DFT results

compound & space group & functional & result \\
\hline
NiFeMn & P3m1, No. 156 & GGA-PBEsol & elastic modulus C$_{13}$ 130.4 GPa; elastic modulus C$_{33}$ 547.8 GPa; elastic modulus C$_{44}$ 115.6 GPa; Hill-averaged Poisson ratio 0.282; polycrystalline longitudinal sound velocity 7.137 km s⁻¹; transverse acoustic velocity v$_T$ in polycrystalline form 3.932 km s⁻¹ \\
Zn$_3$CdS$_2$Se$_2$ & P3m1, No. 156 & GGA-PBEsol & elastic modulus C$_{13}$ 41.86 GPa; elastic modulus C$_{33}$ 129.0 GPa; elastic modulus C$_{44}$ 20.68 GPa \\
ZnHgCdS$_3$ & P3m1, No. 156 & GGA-PBE & elastic modulus C$_{13}$ 38.28 GPa; elastic modulus C$_{33}$ 102.3 GPa; elastic modulus C$_{44}$ 17.40 GPa \\
Ti2Pt2GeSi & R3m & GGA-PBEsol & elastic modulus C$_{13}$ 113.0 GPa; elastic modulus C$_{33}$ 294.1 GPa; elastic modulus C$_{44}$ 60.97 GPa; Hill-averaged Poisson ratio 0.325; polycrystalline longitudinal sound velocity 5.259 km s⁻¹; transverse acoustic velocity v$_T$ in polycrystalline form 2.680 km s⁻¹ \\
TlCsClBr & P4mm, No. 99 & GGA-PBE & elastic modulus C$_{13}$ 4.31 GPa; elastic modulus C$_{33}$ 17.25 GPa; elastic modulus C$_{44}$ 2.08 GPa \\
Ca$_4$PSbO & I4mm, No. 107 & LDA & elastic modulus C$_{13}$ 31.92 GPa; elastic modulus C$_{33}$ 95.10 GPa; elastic modulus C$_{44}$ 36.76 GPa \\
WHfN$_2$ & P-6m2, No. 187 & GGA-PBE & elastic modulus C$_{13}$ 190.3 GPa; elastic modulus C$_{33}$ 416.2 GPa; elastic modulus C$_{44}$ 144.9 GPa; Hill-averaged Poisson ratio 0.277; polycrystalline longitudinal sound velocity 5.796 km s⁻¹; transverse acoustic velocity v$_T$ in polycrystalline form 3.220 km s⁻¹ \\
Al$_3$In$_2$P$_3$As$_2$ & R3m, No. 160 & GGA-PBEsol & elastic modulus C$_{13}$ 39.78 GPa; elastic modulus C$_{33}$ 138.0 GPa; elastic modulus C$_{44}$ 31.96 GPa; Hill-averaged Poisson ratio 0.283; Vickers hardness predicted by an empirical model 5.557 GPa; polycrystalline longitudinal sound velocity 5.555 km s⁻¹ \\
Li2IrReO6 & R-3 & GGA-PBE & elastic modulus C$_{13}$ 122.8 GPa; elastic modulus C$_{33}$ 237.4 GPa; elastic modulus C$_{44}$ 119.8 GPa \\
AlInCdO$_4$ & R3m, No. 160 & GGA-PBEsol & elastic modulus C$_{13}$ 127.2 GPa; elastic modulus C$_{33}$ 291.0 GPa; elastic modulus C$_{44}$ 23.95 GPa; Hill-averaged Poisson ratio 0.388; polycrystalline longitudinal sound velocity 5.910 km s⁻¹; transverse acoustic velocity v$_T$ in polycrystalline form 2.526 km s⁻¹ \\
Ga4TeSe3 & P3m1 & PBE+D3(BJ) & elastic modulus C$_{13}$ 9.97 GPa; elastic modulus C$_{33}$ 37.11 GPa; elastic modulus C$_{44}$ 9.26 GPa \\
GaInS$_2$ & P6$_3$mc, No. 186 & LDA & elastic modulus C$_{13}$ 13.88 GPa; elastic modulus C$_{33}$ 44.69 GPa; elastic modulus C$_{44}$ 10.88 GPa \\